Calculated properties

compound	symmetry	case	theory	remark	result
As vacancy near the interface of pseudomorphic Al₀.₂₅Ga₀.₇₅As on GaAs(001)	-	2.1 Å into the Al0.25Ga0.75As from interface 1, at a site bonded to 1 Al + 3 Ga	TASK	one site in one model; not converged with the cell's size; the same calculation in HSE06 missed its lab check	transition level above valence band of GaAs (+1/-1) 0.58 eV; transition level above valence band of GaAs (-1/-3) 1.07 eV
aluminum arsenide (AlAs)	F4̄3m	As primary knock-on atom (PKA), bonded to 4 Al, 144-atom cell at 0 K, kicked about 3° off [110], 33° from pointing at a bonded neighbour, on a line that passes 0.2 Å from the As atom 4.0 Å ahead, one trajectory after a recoil of 32.6 eV	r2SCAN molecular dynamics	-	distance of the struck atom from its site (at 6.18 fs) 0.56 Å; distance of the struck atom from its site (at 8.74 fs) 0.78 Å; distance of the struck atom from its site (at 12.78 fs) 1.12 Å; distance of the struck atom from its site (at 18.66 fs) 1.56 Å; distance of the struck atom from its site (at 26.61 fs) 2.10 Å; distance of the struck atom from its site (at 40.96 fs) 2.74 Å
ordered In₀.₂₅Al₀.₇₅P	P4̄3m	molybdenum interstitial defect (Moᵢ), an ordered alloy	DFT-r2SCAN	the spin is unsure; a lower state may be missing	local moment on the Mo atom (charge +1, in its PAW sphere) 0.71 μB
thermal ALD of CuAl2 on Al/Cu-terminated θ-CuAl2(101) from Cu(acac)2, then Al(CH3)2Cl, then H2	-	doses: 10 Pa for 2 s then 100 Pa for 10 s then 100 Pa for 10 s, with 5 s purges, acac: acetylacetonate	a mean-field microkinetic model on optB88-vdW//rev-vdW-DF2 (worse than guessing on published processes)	this model missed its lab check; growth from the precursor alone may be false; the precursor already loosens a ligand as it lands; the model has no sink for the precursor's carbon, so any that stays limits growth; saturation is unsure, as dense layers rebuild the surface; no growth of CuAl2, with solid C favoured; that may be false, as this functional puts deposition too far uphill; not yet steady	net Al growth per cycle (200 °C) 0.00 atoms/nm²; net Cu growth per cycle (200 °C) 0.011 atoms/nm²; net Al growth per cycle (300 °C) 0.037 atoms/nm²; net Cu growth per cycle (300 °C) 0.095 atoms/nm²